Relaxed structures from a DFT study of the reaction CH3OH* → CH3O* + H* on Mo(321) precovered with 3.0 (CH3)3CN per nm²

They can include metastable forms and reference structures, such as a clean host or a free molecule. Learned potentials proposed many of the starting structures, and made any amorphous part.

A slab (C20H45Mo99N5), relaxed in rev-vdW-DF2 with the first 45 atoms held:
169
Lattice="13.6343 0 0 -5.9991 12.2436 0 0 0 27.5" pbc="T T F"
Mo 0 0 6
Mo 2.363 1.36 6
Mo 4.727 2.721 6
Mo 7.09 4.081 6
Mo 9.453 5.442 6
Mo -1.818 6.802 6
Mo 0.545 8.162 6
Mo 2.909 9.523 6
Mo 5.272 10.883 6
Mo 9.271 0.291 6.841
Mo 11.635 1.652 6.841
Mo 0.364 3.012 6.841
Mo 2.727 4.373 6.841
Mo 5.09 5.733 6.841
Mo 7.453 7.093 6.841
Mo -3.818 8.454 6.841
Mo -1.454 9.814 6.841
Mo 0.909 11.175 6.841
Mo 4.908 0.583 7.683
Mo 7.272 1.943 7.683
Mo 9.635 3.304 7.683
Mo -1.636 4.664 7.683
Mo 0.727 6.025 7.683
Mo 3.09 7.385 7.683
Mo 5.454 8.745 7.683
Mo 7.817 10.106 7.683
Mo -3.454 11.466 7.683
Mo 0.545 0.875 8.525
Mo 2.909 2.235 8.525
Mo 5.272 3.595 8.525
Mo 7.635 4.956 8.525
Mo 9.998 6.316 8.525
Mo -1.272 7.677 8.525
Mo 1.091 9.037 8.525
Mo 3.454 10.397 8.525
Mo 5.817 11.758 8.525
Mo 9.817 1.166 9.366
Mo 12.18 2.526 9.366
Mo 0.909 3.887 9.366
Mo 3.272 5.247 9.366
Mo 5.636 6.608 9.366
Mo 7.999 7.968 9.366
Mo -3.272 9.328 9.366
Mo -0.909 10.689 9.366
Mo 1.454 12.049 9.366
Mo 3.096 0.108 10.22
Mo 5.462 1.479 10.216
Mo 7.838 2.844 10.224
Mo 10.2 4.195 10.214
Mo -1.089 5.542 10.237
Mo 1.269 6.921 10.218
Mo 3.634 8.272 10.214
Mo 6.004 9.637 10.214
Mo -5.276 10.991 10.205
Mo 1.133 1.769 11.032
Mo 4.033 11.306 11.043
Mo 12.378 0.415 11.066
Mo 3.469 3.12 11.066
Mo 5.85 4.509 11.067
Mo 8.214 5.858 11.069
Mo -3.056 7.213 11.1
Mo -0.706 8.57 11.074
Mo 1.655 9.922 11.081
Mo 8.013 0.684 11.888
Mo 10.383 2.076 11.917
Mo -0.862 3.418 11.895
Mo 1.48 4.778 11.912
Mo 3.816 6.132 11.85
Mo 6.164 7.52 11.905
Mo 8.568 8.871 11.907
Mo -2.717 10.215 11.889
Mo -0.36 11.571 11.905
Mo 6.007 2.382 12.743
Mo 4.211 9.152 12.746
Mo -4.711 11.901 12.746
Mo 3.659 0.989 12.779
Mo 8.388 3.684 12.771
Mo -0.438 6.424 12.791
Mo 1.859 7.826 12.788
Mo 6.545 10.547 12.772
Mo 10.767 5.092 12.867
Mo 12.972 1.27 13.449
Mo 2.231 10.772 13.441
Mo 4.063 4.007 13.473
Mo 6.36 5.359 13.461
Mo 8.62 6.716 13.533
Mo 1.661 2.615 13.565
Mo -2.549 7.993 13.553
Mo -0.243 9.389 13.6
Mo 4.524 12.143 13.572
Mo 6.186 0.099 14.203
Mo 8.41 1.474 14.242
Mo 10.996 2.781 14.248
Mo 2.122 5.605 14.233
Mo -4.609 9.707 14.23
Mo -0.369 4.181 14.298
Mo 4.345 6.987 14.349
Mo 6.704 8.363 14.333
Mo -2.35 10.982 14.251
N 10.344 6.293 14.587
N 10.166 1.196 15.316
N 1.476 3.868 15.291
N -0.582 10.73 15.304
N 5.522 7.712 15.8
H 3.545 2.153 16.025
H 4.07 3.866 16.048
H 9.967 3.886 16.007
C 10.445 6.028 16.048
H -1.044 6.502 16.023
H -1.451 4.726 16.141
H 8.551 4.94 16.101
H 3.839 10.955 16.286
H 5.576 11.308 16.326
H 1.831 10.765 16.45
C 9.588 4.828 16.454
C -1.736 5.766 16.461
H -3.255 8.167 16.471
H 1.265 9.081 16.476
H 1.155 1.54 16.635
C 3.455 3.103 16.573
H 8.817 7.337 16.568
C 10.33 0.792 16.736
C 1.989 3.551 16.655
H 12.428 1.278 16.796
C 9.888 7.242 16.803
C -0.307 10.559 16.755
C 4.612 11.536 16.811
H -1.144 8.565 16.863
C 1.132 10.071 16.941
H 6.08 0.464 16.984
H 8.18 0.632 17.033
H 2.458 5.633 17.071
H 3.292 7.417 17.211
C 1.166 2.428 17.288
H 5.024 5.506 17.285
H 6.759 5.893 17.337
C 5.461 7.643 17.267
H -2.304 9.865 17.261
C 11.519 1.518 17.363
H 11.379 2.61 17.356
H 0.134 2.764 17.446
C -1.259 9.534 17.368
C -0.532 11.915 17.447
H -1.588 12.217 17.356
C 9.04 1.143 17.49
H 8.851 2.228 17.463
H 9.599 4.697 17.549
C 1.873 4.813 17.52
H 3.838 9.081 17.473
H 6.357 9.616 17.524
H 3.889 2.974 17.579
H 0.825 5.141 17.593
H -1.622 5.763 17.558
C 5.767 6.199 17.703
C 4.045 8.034 17.723
H 7.508 8.274 17.701
H 10.011 7.135 17.892
C 6.48 8.596 17.909
H 4.658 11.204 17.86
H 1.398 10.002 18.009
H 1.589 2.142 18.265
H 11.666 1.197 18.407
H -1.047 9.399 18.441
H 9.101 0.828 18.544
H 2.258 4.637 18.537
H -0.273 11.862 18.517
H 5.754 6.114 18.801
H 3.93 7.898 18.811
H 6.347 8.617 19.003
